Calculated properties

| crystal | space group | system | theory | remark | calculated minimum direct band gap [eV] | lab value |
|---|---|---|---|---|---|---|
| Janus SnSSe | P3m1 | - | GW (G₀W₀@PBE) | - | 1.856 | - |
| SiGe7 | P3m1 | - | revTPSS | doubtful: the gap is so narrow that the bands may be crossed or inverted | 0.121 | - |
| rutile SnO₂ | No. 136 | -1.2% biaxial strain parallel to (110) | GW (G₀W₀@PBE) | - | 2.712 | unstrained SnO2 (P42/mnm): band gap = 3.5 eV (approximate) |
| La3Ti2N3O4 | I-4m2 | +2% uniaxial strain along [110], other dimensions held | GGA-PBE | - | 1.012 | - |